Zn2ZrGe2 in Cmcm, (001) slab, 3.8 Å thin film
functional: HISS
remark: doubtful
density of electronic states g(E) within roughly 0.2 eV on either side of the Fermi level: 0.360 states/eV per atom

PtAuAgZn in P4mm, (110) surface, 4.1 Å film
functional: PBEsol
remark: doubtful
density of electronic states g(E) within roughly 0.2 eV on either side of the Fermi level: 0.539 states/eV per atom

Cs2Po5 in C2/m
functional: PBEsol
density of electronic states g(E) within roughly 0.2 eV on either side of the Fermi level: 0.122 states/eV per atom
isotropic shear modulus μ (Hill approximation): 7.60 GPa
Hill-averaged Young's modulus: 20.23 GPa
ν_VRH: 0.331
longitudinal sound speed in the polycrystalline material: 2.064 km/s
v_t (polycrystal): 1.037 km/s

Sc5Ru4Au in P4/mmm
functional: WC
density of electronic states g(E) within roughly 0.2 eV on either side of the Fermi level: 0.593 states/eV per atom

TaMo2B2 in P4/mbm, (100) slab, 9.1 Å thin film
functional: r2SCAN
density of electronic states g(E) within roughly 0.2 eV on either side of the Fermi level: 0.547 states/eV per atom

RhCoPt2 in R-3m, (10-10) slab, 7.8 Å thin film
functional: PBEsol
density of electronic states g(E) within roughly 0.2 eV on either side of the Fermi level: 1.497 states/eV per atom
spin polarisation near the Fermi level: -15.02 %
highest spin magnetic moment among all atomic sites: 2.027 μ_B

Ca2MgIn6 in P-3m1, (11-20) slab, 9.6 Å thin film
functional: r2SCAN+SOC
density of electronic states g(E) within roughly 0.2 eV on either side of the Fermi level: 0.513 states/eV per atom

CaCu2Ge in P63/mmc, (10-10) slab, 3.6 Å thin film
functional: HSE06
remark: doubtful
density of electronic states g(E) within roughly 0.2 eV on either side of the Fermi level: 0.249 states/eV per atom

Ca2Pd2Bi, (100) surface slab, film thickness ~8 Å, plane indexed on the ordered lattice
functional: rev-vdW-DF2
remark: doubtful
density of electronic states g(E) within roughly 0.2 eV on either side of the Fermi level: 0.402 states/eV per atom

Y6Rh5Cu in Cmmm, (010) surface, 21.5 Å film
functional: N12
density of electronic states g(E) within roughly 0.2 eV on either side of the Fermi level: 0.590 states/eV per atom

CeCu2In in Fm-3m
functional: LDA+SOC
density of electronic states g(E) within roughly 0.2 eV on either side of the Fermi level: 1.474 states/eV per atom
highest spin magnetic moment among all atomic sites: 0.030 μ_B
measured: ordered moment = 0.1 μB (for Ce)

L12 Pt3Sn, (111) slab, 4.6 Å thin film
functional: HSE06
density of electronic states g(E) within roughly 0.2 eV on either side of the Fermi level: 0.871 states/eV per atom

Li2CuSn2 in I41/amd, (001) slab, 9.6 Å thin film
functional: r2SCAN
density of electronic states g(E) within roughly 0.2 eV on either side of the Fermi level: 0.491 states/eV per atom

Y6Sb5Se in C2/m, (010) slab, 12.8 Å thin film
functional: HSE03
density of electronic states g(E) within roughly 0.2 eV on either side of the Fermi level: 0.253 states/eV per atom

Sn3Ge4C in P3m1
functional: PBEsol
density of electronic states g(E) within roughly 0.2 eV on either side of the Fermi level: 0.132 states/eV per atom

Zr3TaSi2 in Fmm2, (110) slab, 9.0 Å thin film
functional: rMS-RPBEl
density of electronic states g(E) within roughly 0.2 eV on either side of the Fermi level: 0.801 states/eV per atom